First-principles data

LDA gives CuAgIn₂Te₄ (space group No. 82) an enthalpy of mixing ΔH_mix from the I4̄2d end members CuInTe₂ and AgInTe₂ of 2.014 meV/atom.